{"compound": "BaPbHfZrO6", "space_group": "Pmmm, no. 47", "method": "LAK", "theoretical energy gap [eV]": 4.09}